First-principles data

crystal, symmetry, case, observed, functional, result
U2PN2, P-3m1, -, "ordered moment = 1.7 μB (for U, 4.2 K)", DFT-HSE06, density of states within about 0.2 eV of the Fermi level 0.319 states/eV per atom; spin polarisation near the Fermi level 100 %; largest spin moment on one atom 1.293 μB
ordered Mg0.2Cd0.4Hg0.4Se, "C2, #5", -, -, DFT-HSE06, energy of formation -0.70 eV per atom
HgCaAs, "P63/mmc, #194", -, -, DFT-HSE06, density of states within about 0.2 eV of the Fermi level 0.315 states/eV per atom
AgPt7, R-3m, at 5 GPa, -, DFT-r2SCAN, lattice constant a 2.761 Å; lattice constant c 55.30 Å; density 20.10 g/cm³; mean distance to the nearest neighbour 2.761 Å; shortest distance from Pt to its first shell of neighbours 2.761 Å; longest distance from Pt to its first shell of neighbours 2.843 Å
GeSeTe, Immm, -, -, DFT (LDA), density of states within about 0.2 eV of the Fermi level 0.291 states/eV per atom
MnLi2Cl4, "I-4, #82", spins up-up-down, -, DD-r2SCANH, net moment 0.24 μB per atom
MgMnO2, P21/m, +2.25% shear strain between [100] and [010], -, mBJ, net moment 0.00 μB per atom
Hf3S2Se2Te2, P3m1, +3.6% shear strain between [1-100] and [0001], -, v2-sregTM, density of states within about 0.2 eV of the Fermi level 0.197 states/eV per atom
VPt4Ni3Si4, Pm, -, -, DFT-r2SCAN, density of states within about 0.4 eV of the Fermi level 0.539 states/eV per atom
ordered Zr0.5Ti0.5Se2, "P2/m, #10", -1% uniaxial strain along [010], -, DFT (LDA), "density of states within about 0.2 eV of the Fermi level 0.256 states/eV per atom; energy relative to the unstrained cell 0.738 meV/atom; uniaxial stress, positive in tension -1.078 GPa"
TaLiS3, "Pnma, #62", "+3% biaxial strain in the (010) plane, other dimensions held", -, DFT-r2SCAN, mean distance to the nearest neighbour 2.336 Å; shortest distance from Li to its first shell of neighbours 2.551 Å; longest distance from Li to its first shell of neighbours 2.565 Å
PtCs4O4, "C2/m, #12", -, -, SevenNet-0 (machine-learned potential), volume 26.2 Å³ per atom